{"compound": "zinc-blende ZnSe", "space_group": "F-43m", "system": "Sb on Se's site, charge -1", "method": "DFT (r2SCAN)", "d(Sb–Zn) for the 4 closest Zn atoms [Å]": 2.51, "k_stretch(Sb–Zn) for the 4 nearest Zn atoms [eV/Å²]": 7.1}